Computed values

r²SCAN predicts that RaSrCe2O6 (P21/m) has a volume of 16.9 Å³ per atom.
r²SCAN predicts that Pd3ZnB (Cc) has a plasma frequency of 4.21 eV, a rms Fermi velocity of 6.89 ×10⁵ m/s, a resistivity times mean free path of 20.4 ×10⁻¹⁶ Ω m², a lowest plasma frequency of 3.67 eV, a highest plasma frequency of 4.99 eV and a resistivity times mean free path along best axis of 15.4 ×10⁻¹⁶ Ω m².
r²SCAN predicts that TiCrAl6 (P4/mmm) has a bulk modulus of 110 GPa.
r2SCAN+U gives LaFePoO6 (P-31c) a hole mass (in the ab plane) of 6.3 m_e and a hole mass (along c) of 6.5 m_e.
r²SCAN gives orthorhombic Ba₄Ir₃O₁₀ (Cmce, No. 64) a shear modulus of 48.1 GPa, a Young's modulus of 126 GPa, a Poisson ratio of 0.31, a density of 8.41 g/cm³, a hydrostatic bulk modulus of 108 GPa and a universal anisotropy index of 0.11.
r²SCAN gives monoclinic Mo₂RhPt₆ (C2/m, No. 12) an interband ε2 (3 eV) of 24 and an interband ε2 (5 eV) of 6.8.
r²SCAN gives hexagonal MgAlB₄ (P6/mmm, No. 191) a bulk modulus of 179 GPa.
r²SCAN predicts that Co2WGa (P4/mmm) has a wavelength (dip in reflectance) of 540 nm and a reflectance (dip in reflectance) of 48 %.